- PtS-type platinum(II) oxide, native oxygen interstitial: PBEsol binding energy of one added O atom -1.04 eV, volume that one added O atom takes up 12.4 Å³, change of the cell's net moment with one O atom added 0.00 μB